First-principles data

1. Si5CGe4 in #119, shear strain of +3.6% between the [110] and [001] directions: HSE03 energy relative to the unstrained structure 6.267 meV atom⁻¹, shear stress 2.970 GPa
2. double perovskite LiLa2NbO6, +1% biaxial strain in (001), no Poisson relaxation: GGA-PBEsol energy relative to the unstrained structure 1.807 meV atom⁻¹, mean in-plane stress σ∥ (positive = tensile) 2.234 GPa
3. PtPdNi2Si2 in #99, +1.6% [001] uniaxial strain, lateral dimensions fixed: MACE-MPA-0 (machine-learned potential) energy relative to the unstrained structure 3.080 meV atom⁻¹, tension-positive uniaxial stress 4.696 GPa
4. spinel magnesium orthogermanate, -1.5% [001] uniaxial strain: BLYP energy relative to the unstrained structure 1.462 meV atom⁻¹, tension-positive uniaxial stress -2.955 GPa
5. KAgO2 in C2/c, +1.5% biaxial strain in the (001) plane, other dimensions held: GGA-PBEsol energy relative to the unstrained structure 1.470 meV atom⁻¹, mean in-plane stress σ∥ (positive = tensile) 0.771 GPa
6. Ba3SrNb2O9 in #164, under biaxial strain of +1.2% in the (0001) plane: LDA energy relative to the unstrained structure 2.415 meV atom⁻¹, mean in-plane stress σ∥ (positive = tensile) 2.123 GPa
7. TiAg in #51, under biaxial strain of +1.2% in the (010) plane: HSE03 (remark: doubtful) energy relative to the unstrained structure 2.751 meV atom⁻¹
8. 4H-SiC in P63mc, +4.5% shear strain between [0001] and [1-100]: GGA-PBEsol energy relative to the unstrained structure 10.22 meV atom⁻¹, shear stress 6.967 GPa
9. PbSiGe6 in #82, under biaxial strain of +2% in the (001) plane: HSE energy relative to the unstrained structure 7.168 meV atom⁻¹, mean in-plane stress σ∥ (positive = tensile) 2.272 GPa
10. ordered MgS0.5Se0.5 in #122, -3% biaxial strain in (001), no Poisson relaxation: GGA-PBEsol energy relative to the unstrained structure 16.37 meV atom⁻¹, mean in-plane stress σ∥ (positive = tensile) -3.794 GPa
11. MgGeP2 in P-4m2, -1% uniaxial strain along [100]: r²SCAN energy relative to the unstrained structure 0.848 meV atom⁻¹, tension-positive uniaxial stress -1.198 GPa
12. 4H-zinc sulfide, +1% [0001] uniaxial strain: Stillinger-Weber (force field) energy relative to the unstrained structure 0.385 meV atom⁻¹, tension-positive uniaxial stress 0.632 GPa
13. Ba2LuPO6 in #225, under biaxial strain of +0.8% in the (001) plane: r²SCAN energy relative to the unstrained structure 1.569 meV atom⁻¹, mean in-plane stress σ∥ (positive = tensile) 2.449 GPa
14. BeGeN2 in I-42d, -0.8% biaxial strain in the (100) plane: TM energy relative to the unstrained structure 1.309 meV atom⁻¹, mean in-plane stress σ∥ (positive = tensile) -2.849 GPa
15. InAl4P4Sb in #160, +1.5% [11-20] uniaxial strain: GAM energy relative to the unstrained structure 1.754 meV atom⁻¹, tension-positive uniaxial stress 1.618 GPa
16. L12 Au3Cu, shear strain of +1.2% between the [110] and [001] directions: MS2 energy relative to the unstrained structure 0.046 meV atom⁻¹, shear stress 0.331 GPa